First-principles data

## amorphous InGaZnO4 of low density (5.24 g/cm³), O atom (bonded to 3 In and 1 Zn; 3.48 Å from the defect) at interstitial H (charge +1; as a hydroxyl; nearest metals Ga at 2.3 Å, Zn at 2.6 Å, In at 2.6 Å, Zn at 3.1 Å and Zn at 3.4 Å)
LAK on r²SCAN geometries results
remark: such values missed their lab check; a learned potential made the glass
¹⁷O quadrupole coupling constant (C_Q): -1.62 MHz